Simulation summary

the Mg-Pd compound Mg₃Pd₂ [R3̄] was studied in r²SCAN, where its resistivity times mean free path along worst axis equals 14.4 ×10⁻¹⁶ Ω m².